Simulation summary

According to PBE0-D3(BJ)//ωB97X-D3(BJ), gaseous Ta(NEtMe) (name: (ethylmethylamido)tantalum) (remark: not checked against measurements) has an EA_v of 0.21 eV, an adiabatic electron affinity of 0.27 eV and an anion VDE of 0.36 eV.
According to CCSD(T)//ωB97X-D3(BJ), gaseous CuFCl (name: chlorofluorocopper) (remark: not checked against measurements) has an EA_v of 3.92 eV, an adiabatic electron affinity of 3.93 eV and an anion VDE of 4.11 eV.
According to B2GP-PLYP-D3(BJ)//ωB97X-D3(BJ), gaseous TaOI (name: iodooxotantalum) (remark: not checked against measurements; a ground state's spin is unsure; probably a little low, as the bonds to iodine come out too short) has an EA_v of 1.73 eV.
According to ωB97M-V//ωB97X-D3(BJ), gaseous TiMe2 (name: dimethyltitanium) (remark: not checked against measurements; spin-contaminated) has an EA_v of 0.45 eV, an adiabatic electron affinity of 0.52 eV and an anion VDE of 0.51 eV.
At the ωB97M-V//ωB97X-D3(BJ) level, gaseous TiI (name: titanium monoiodide) (remark: not checked against measurements; probably a little low, as the bonds to iodine come out too short) shows an EA_v of 1.20 eV and an anion VDE of 1.35 eV.
According to r²SCAN-D4//ωB97X-D3(BJ), gaseous CuBr2 (name: copper dibromide) (remark: not checked against measurements; the double hybrid and the other functionals disagree) has an EA_v of 3.68 eV, an adiabatic electron affinity of 3.68 eV and an anion VDE of 3.80 eV.
According to CCSD(T)//ωB97X-D3(BJ), gaseous TiCl(OH)2 (name: chlorodihydroxotitanium) (remark: not checked against measurements; spin-contaminated) has an EA_v of 0.38 eV.
According to B2GP-PLYP-D3(BJ)//ωB97X-D3(BJ), gaseous HfI2 (name: hafnium diiodide) (remark: not checked against measurements; probably a little low, as the bonds to iodine come out too short) has an EA_v of 1.38 eV and an anion VDE of 1.52 eV.
At the ωB97M-V//ωB97X-D3(BJ) level, gaseous CF2ClI (name: chlorodifluoroiodomethane) (remark: not checked against measurements) shows an EA_v of 0.14 eV, an adiabatic electron affinity of 1.40 eV and an anion VDE of 2.83 eV.
According to B2GP-PLYP-D3(BJ)//ωB97X-D3(BJ), gaseous ZrHCl (name: chlorohydridozirconium) (remark: not checked against measurements; spin-contaminated) has an EA_v of 0.83 eV.
According to CCSD(T)//ωB97X-D3(BJ), gaseous ZnI2 (name: zinc diiodide) (remark: not checked against measurements; probably a little low, as the bonds to iodine come out too short) has an EA_v of 0.40 eV and an anion VDE of 2.27 eV.
At the r²SCAN-D4//ωB97X-D3(BJ) level, gaseous HfO (name: hafnium monoxide) (remark: not checked against measurements; includes a large, rough spin-orbit shift) shows an EA_v of 0.94 eV, an adiabatic electron affinity of 0.99 eV and an anion VDE of 1.09 eV.
According to r²SCAN-D4//ωB97X-D3(BJ), gaseous AgBr (name: silver monobromide) (remark: not checked against measurements) has an EA_v of 1.59 eV, an adiabatic electron affinity of 1.68 eV and an anion VDE of 1.79 eV.
According to B2GP-PLYP-D3(BJ)//ωB97X-D3(BJ), gaseous FeH(CO)4 (name: tetracarbonylhydridoiron) (remark: not checked against measurements; the double hybrid and the other functionals disagree) has an EA_v of 3.20 eV, an adiabatic electron affinity of 4.06 eV and an anion VDE of 4.53 eV.
At the ωB97M-V//ωB97X-D3(BJ) level, gaseous CoClBr2 (name: dibromochlorocobalt) (remark: not checked against measurements; not a one-electron transition, so may not be a spectrum's first strong band) shows an EA_v of 4.29 eV and an anion VDE of 5.02 eV.
According to PBE0-D3(BJ)//ωB97X-D3(BJ), gaseous Ni(vtms)(CO)2 (name: dicarbonyl(vinyltrimethylsilane)nickel) (remark: not checked against measurements) has an EA_v of 0.34 eV, an adiabatic electron affinity of 0.60 eV and an anion VDE of 0.91 eV.
According to CCSD(T)//ωB97X-D3(BJ), gaseous SnClI2 (name: chlorodiiodotin) (remark: not checked against measurements; probably a little low, as the bonds to iodine come out too short) has an EA_v of 3.21 eV and an anion VDE of 4.18 eV.
According to B2GP-PLYP-D3(BJ)//ωB97X-D3(BJ), gaseous InOI (name: iodooxoindium) (remark: not checked against measurements; probably a little low, as the bonds to iodine come out too short) has an EA_v of 1.00 eV and an anion VDE of 3.08 eV.
At the ωB97M-V//ωB97X-D3(BJ) level, gaseous WCl5(AsH3) (name: (arsine)pentachlorotungsten) (remark: not checked against measurements) shows an EA_v of 3.24 eV and an adiabatic electron affinity of 3.53 eV.
According to ωB97M-V//ωB97X-D3(BJ), gaseous RhI (name: rhodium monoiodide) (remark: not checked against measurements; probably a little low, as the bonds to iodine come out too short) has an EA_v of 1.67 eV and an anion VDE of 1.67 eV.
At the ωB97M-V//ωB97X-D3(BJ) level, gaseous MnO2 (name: manganese dioxide) (remark: not checked against measurements) shows an EA_v of 2.25 eV and an adiabatic electron affinity of 2.54 eV.
At the r²SCAN-D4//ωB97X-D3(BJ) level, gaseous YCl2I (name: dichloroiodoyttrium) (remark: not checked against measurements; probably a little low, as the bonds to iodine come out too short) shows an EA_v of 1.58 eV and an anion VDE of 1.78 eV.
At the PBE0-D3(BJ)//ωB97X-D3(BJ) level, gaseous PdO2 (name: palladium dioxide) (remark: not checked against measurements; a ground state's spin is unsure; not a one-electron transition, so may not be a spectrum's first strong band) shows an EA_v of 2.89 eV.
At the CCSD(T)//ωB97X-D3(BJ) level, gaseous CCl2BrI (name: bromodichloroiodomethane) (remark: not checked against measurements) shows an EA_v of 0.73 eV and an adiabatic electron affinity of 1.73 eV.
According to ωB97M-V//ωB97X-D3(BJ), gaseous WF2Cl4 (name: tetrachlorodifluorotungsten) (remark: not checked against measurements; far from the other functionals) has an EA_v of 4.19 eV, an adiabatic electron affinity of 4.44 eV and an anion VDE of 4.66 eV.
According to CCSD(T)//ωB97X-D3(BJ), gaseous CFCl2I (name: dichlorofluoroiodomethane) (remark: not checked against measurements) has an EA_v of 0.42 eV and an adiabatic electron affinity of 1.53 eV.
According to ωB97M-V//ωB97X-D3(BJ), gaseous IrF5 (name: iridium pentafluoride) (remark: not checked against measurements) has an EA_v of 4.62 eV, an adiabatic electron affinity of 5.08 eV and an anion VDE of 5.39 eV.
At the r²SCAN-D4//ωB97X-D3(BJ) level, gaseous CdO (name: cadmium monoxide) (remark: not checked against measurements; not a one-electron transition, so may not be a spectrum's first strong band; the neutral has a lower form) shows an EA_v of 2.13 eV.
According to B2GP-PLYP-D3(BJ)//ωB97X-D3(BJ), gaseous GeBr2I2 (name: dibromodiiodogermane) (remark: not checked against measurements; probably a little low, as the bonds to iodine come out too short) has an EA_v of 1.52 eV and an anion VDE of 3.15 eV.
According to B2GP-PLYP-D3(BJ)//ωB97X-D3(BJ), gaseous Fe(acac) (name: (acetylacetonato)iron) (remark: not checked against measurements; a ground state's spin is unsure; not a one-electron transition, so may not be a spectrum's first strong band) has an EA_v of 0.28 eV.
At the B2GP-PLYP-D3(BJ)//ωB97X-D3(BJ) level, gaseous CuF(OH) (name: fluoro(hydroxo)copper) (remark: not checked against measurements; the double hybrid and the other functionals disagree) shows an EA_v of 3.60 eV and an adiabatic electron affinity of 3.70 eV.
At the r²SCAN-D4//ωB97X-D3(BJ) level, gaseous PtH (name: platinum monohydride) (remark: not checked against measurements; includes a large, rough spin-orbit shift) shows an EA_v of 1.50 eV, an adiabatic electron affinity of 1.50 eV and an anion VDE of 1.50 eV.